compound, space group, case, method, remark, result
K2P2O5F2, No. 15, "potassium-site sodium (Na(K)), 1/8 substitution", r2SCAN, doubtful: the cell isn't fully relaxed, substitution energy 0.41 eV
ZrTiPd(0 0 1) slab, No. 129, 10.5 Å slab, BEEF-vdW, -, specific surface energy 2.37 J/m²